Calculated properties

Task: estimate the scalar-relativistic MP2 result for the isolated neutral Al–Cl diatomic system (lowest electronic state found, relative to the separate atoms) (remark: not checked against measurements).
Answer: interaction energy (0.125 Å apart) 11140.4 eV, interaction energy (0.15 Å apart) 8161.1 eV, interaction energy (0.2 Å apart) 4739.1 eV, interaction energy (0.25 Å apart) 2978.2 eV, interaction energy (0.3 Å apart) 2006.8 eV and interaction energy (0.35 Å apart) 1438.6 eV

Task: estimate the transition-state theory on HSE06-D3(BJ)//r2SCAN+rVV10 result for AlCl3 adsorbed on a full inhibitor layer of (dimethylamino)trimethylsilane (bound by SiMe3(NMe2) + H* → SiC3H9* + C2H7N; 2.8 per nm²) on amorphous SiO2 with 4.1 OH/nm² (1.45 nm² cell, gas at 10 Pa) (remark: not checked against measurements; one patch of a glass that a learned potential made; the slab has a lower form; with estimated vibrations).
Answer: log10 of the equilibrium fractional coverage by the intact molecule, ignoring reactions (250 °C) -4.3

Task: estimate the rev-vdW-DF2 result for a single tin solute atom on a substitutional site 4.6 Å below the (110) surface of niobium.
Answer: height of Sn above the clean surface's top atoms -4.54 Å, displacement of Sn from the lattice site 0.04 Å, distance from Sn to the nearest Nb 2.92 Å, Bader charge of Sn -0.73 e and largest displacement of a host atom 0.12 Å

Q: What does r2SCAN-D4//rev-vdW-DF2 give for the sublimation Zr2(acac)2(OiPr)6(s) → Zr2(acac)2(OiPr)6(g) (molecular crystal, space group P-1, 1 formula unit per primitive cell) (remark: the same calculation in rev-vdW-DF2 missed its lab check on differences between like compounds; the volume may be wrong, to judge by measurements)?
A: The static sublimation energy (no vibrations) is 142.5 kJ/mol, the sublimation enthalpy at 298 K is 140.8 kJ/mol and the D4 dispersion part of the static sublimation energy is 106.6 kJ/mol.

Task: estimate the r2SCAN-D4//PBE0-D3(BJ) result for the gas-phase reaction Ti(OiPr)4 + HF → TiF(OiPr)3 + iPrOH (remark: not checked against measurements).
Answer: reaction enthalpy at 298 K -46.1 kJ/mol

Task: estimate the rev-vdW-DF2 result for the band of the O-H stretch of OH bonded to two Al (one mode per cell) at the reacting site before the step O-H* + O-MoF5* → (O)2MoF4* + HF (earlier: MoF6 binds at O-H and loses F as HF) on hydroxylated α-Al2O3(0001), with 15.3 bridging OH per nm² (1.4 nm² cell) (remark: not checked against measurements).
Answer: infrared intensity (per cell, field normal to the surface) 12 km/mol

Task: estimate the r2SCAN ΔSCF on r2SCAN+rVV10 geometries result for a C atom (bonded to H, N and C; one of 2 alike) of intact adsorbed pyridine on bare NiAl(110) (coverage 1.08 per nm²) (remark: not checked against measurements).
Answer: core-level C 1s binding-energy shift (relative to C bonded to H, N and C in gaseous pyridine, after adding the adsorbate-free surface's work function) -1.19 eV, initial-state part of the C 1s shift (relative to C bonded to H, N and C in gaseous pyridine, after adding the adsorbate-free surface's work function) 1.94 eV and final-state (screening) part of the C 1s shift (relative to C bonded to H, N and C in gaseous pyridine, after adding the adsorbate-free surface's work function) -3.13 eV

Task: estimate the transition-state theory on ωB97M-V//PBE0-D3(BJ) result for the gas-phase reaction Hf(NMe2)(OMe)3 → HfH(OMe)3 + MeN=CH2 (remark: not checked against measurements; the saddle lies below the separated products).
Answer: log10 of the high-pressure rate constant in s⁻¹ (200 °C) -7.3, log10 of the high-pressure rate constant in s⁻¹ (300 °C) -3.9 and log10 of the high-pressure rate constant in s⁻¹ (400 °C) -1.4

Task: estimate the HSE06 on r2SCAN geometries result for an O atom (neighbours Ga at 2.00 Å (which has 5 O), Zn at 2.10 Å (4 O), In at 2.14 Å (5 O), In at 2.43 Å (6 O); 1.91 Å from the defect) at an O vacancy (charge +2; the missing O was bonded to 2 In and 2 Ga; nearest metals Ga at 2.0 Å, Ga at 2.3 Å, In at 2.5 Å, In at 2.5 Å and Ga at 3.0 Å) in InGaZnO4 quenched into the amorphous state at 3 K ps⁻¹ (remark: such values missed their lab check; a learned potential made the glass).
Answer: quadrupole coupling C_Q of ¹⁷O 2.16 MHz and field-gradient asymmetry η 0.48

Q: What does HSE06 on r2SCAN geometries give for the O atom (of those within 4 Å) whose 1s level changes most at an O vacancy holding one H (charge +1) in amorphous Ga-Zn-O with Ga:Zn = 1:2 (remark: such values missed their lab check; a learned potential made the glass; some sites include a lasting rearrangement of the glass)?
A: The size of the quadrupole coupling C_Q of ¹⁷O (mean over 5 sites) is 3.48 MHz, the size of the quadrupole coupling C_Q of ¹⁷O (lowest of 5 sites) is 1.67 MHz, the size of the quadrupole coupling C_Q of ¹⁷O (highest of 5 sites) is 6.16 MHz and the scatter (1σ) of the size of the quadrupole coupling C_Q of ¹⁷O (over 5 sites) is 1.88 MHz.

Task: estimate the r2SCAN result for N_i at the Al3Sc(111)/TiN(111) CSL interface (Ti-terminated TiN) (most stable interstitial site, one solute atom per 0.87 nm², matched at 1:4 surface cells, rotated by 0°, TiN strained by -3.4% and -3.4%) (remark: not checked against measurements; an idealized interface, with no sites tried inside the TiN).
Answer: segregation energy from an interstitial site in bulk Al3Sc (negative if bound) -1.05 eV

Q: What does transition-state theory on rev-vdW-DF2//r2SCAN+rVV10 give for the reaction Hf(OtBu)4 → C16H35HfO4* + H* (by C-H scission; Hf(OtBu)4 = tetrakis(tert-butoxo)hafnium) at a full inhibitor layer of acetic acid (bound by AcOH → C2H3O2* + ½ H2; 7.4 per nm²), less one molecule per cell, on bare W(110) (1.48 nm² cell, gas at 10 Pa) (remark: not checked against measurements; a higher saddle may lie on the way; assumes that the H is carried off; with estimated vibrations)?
A: The log10 of the net rate per site in s⁻¹, ignoring competing reactions (150 °C) is -40.4, the log10 of the net rate per site in s⁻¹, ignoring competing reactions (250 °C) is -34.0 and the log10 of the net rate per site in s⁻¹, ignoring competing reactions (350 °C) is -29.8.

Q: What does rev-vdW-DF2 give for CH4(ads) → CH3(ads) + H(ads) on the Ru(10-15) surface (remark: not checked against measurements)?
A: The reaction energy (each species adsorbed separately) is -0.51 eV.

Q: What does optB88-vdW//rev-vdW-DF2 give for the elementary step SiH3Cl* + * → SiH2Cl* + H* on TaSi2(10-12) with Si termination (remark: not checked against measurements)?
A: The reaction energy (each species adsorbed separately) is -0.32 eV.

Task: estimate the scalar-relativistic PBE0 result for an isolated pair of neutral Be and Tl atoms (lowest electronic state found, head-on collision, by centre-of-mass energy) (remark: not checked against measurements; lacks spin-orbit coupling, which matters here).
Answer: distance of closest approach (at 1 eV) 1.901 Å, distance of closest approach (at 3 eV) 1.698 Å, distance of closest approach (at 10 eV) 1.401 Å, distance of closest approach (at 30 eV) 1.122 Å, distance of closest approach (at 100 eV) 0.842 Å and distance of closest approach (at 300 eV) 0.615 Å

Q: What does r2SCAN give for Pd diffusion by exchange with a vacancy in TiN (Fm-3m, #225) (on N's site, paired with a vacancy of N)?
A: The magnetic moment of Pd (in the lowest state) is 0.0 μB, the relaxation volume (in the lowest state) is 13.7 Å³, the shortest Pd-Ti distance (in the lowest state) is 2.35 Å and the shortest Pd-N distance (in the lowest state) is 3.00 Å.

Task: estimate the ωB97M-V/SMD//B3LYP-D4 result for Si–N bond cleavage in the silicon oxynitride cluster model Si(OSiH3)(NH2)2-NHSiH3 by HF in aqueous solution (3 further explicit waters, etchant at 1 mol/L, associative path) (remark: this method missed its lab check).
Answer: electronic energy of the third intermediate relative to the separated reactants (adduct) -110.4 kJ/mol, electronic energy of the fourth transition state relative to the separated reactants (H transfer) -98.4 kJ/mol, electronic energy of the fourth intermediate relative to the separated reactants (adduct) -116.8 kJ/mol, electronic energy of the fifth transition state relative to the separated reactants (Si-N breaks) -98.6 kJ/mol and electronic energy of the product complex relative to the separated reactants -174.9 kJ/mol

Q: What does HSE06 give for a silicon vacancy close to the Si(110)/SiO2 interface (4.7 Å into the Si from interface 1, at a site bonded to 4 Si) (remark: one site in one model; this method missed its lab check; includes rebonding)?
A: The vertical level above valence band of Si (charge -1 to -2) is 1.37 eV, the relaxation energy after the vertical transition (charge -1 to -2) is 0.34 eV, the vertical level above valence band of Si (charge -2 to -1) is 0.68 eV, the relaxation energy after the vertical transition (charge -2 to -1) is 0.35 eV and the mass-weighted displacement ΔQ between the charge states (-1/-2) is 7.5 amu^½ Å.

Task: estimate the LDA on PBEsol geometries result for randomly placed Al atoms on Ru sites in RuAl (Pm-3m) (11.8 per 100 lattice sites, or 24% of the Ru sites).
Answer: density of states at the Fermi level 0.33 states/(eV atom)

Q: What does r2SCAN give for wurtzite GaN with B on 8.33% of the cation sites ((0001) film at 0% biaxial strain, one quasi-random Ga44B4N48 cell, uniform polarization reversal through the layered hexagonal structure) (remark: not checked against measurements)?
A: The switching barrier is 470.6 meV per formula unit and the energy of the reversed state relative to the start, with the dopants left in place is -0.1 meV per formula unit.

Task: estimate the scalar-relativistic r2SCAN result for an isolated pair of neutral F atoms (lowest electronic state found, spin-unrestricted).
Answer: expectation value of S² (0.7 Å apart) 0.00, expectation value of S² (0.8 Å apart) 0.00, expectation value of S² (0.9 Å apart) 0.00, expectation value of S² (1 Å apart) 0.00, expectation value of S² (1.1 Å apart) 0.00 and expectation value of S² (1.2 Å apart) 0.00

Q: What does PBEsol give for monoclinic HfO2 of space group P21/c doped with La (3.12% of cation sites) and Sc (3.12% of cation sites), compensated by vacancies on 1.56% of O sites (stress-free, one quasi-random Hf30LaScO63 cell) (remark: not checked against measurements)?
A: The mean optical permittivity is 4.94.

Q: What does HSE06 ΔSCF give for an O atom (bonded to 1 Al at 1.75 Å, 1 Zr at 2.12 Å and 1 Hf at 2.13 Å; at the interface) in a stack of orthorhombic Hf0.5Zr0.5O2(100) slab supported on non-crystalline Al2O3 (remark: atoms' shifts narrowly missed their lab check; one small model of the interface; the alloy is an ordered stand-in)?
A: The core-level O 1s binding-energy shift (relative to the mean line inside the orthorhombic Hf0.5Zr0.5O2) is -0.08 eV.

Task: estimate the transition-state theory on r2SCAN+rVV10 result for the reaction Si-N + NH3 → Si-NH2 + H-N of one molecule with one Si-N bond in Si3N4 glass (at one 1.84 Å bond picked as typical, with the attacked Si bonded to 4 N, and the leaving N to 3 Si at angles of 102° and 118° to the bond) (remark: not checked against measurements; a learned potential made the glass; other bonds change too; the highest of 2 saddles; a higher saddle may lie on the way; no tunnelling or back reaction).
Answer: log10 of the rate per bond in s⁻¹ (in equilibrium with the gas at 1 bar, 400 °C) -13.6 and log10 of the rate per bond in s⁻¹ (in equilibrium with the gas at 1 bar, 900 °C) -6.0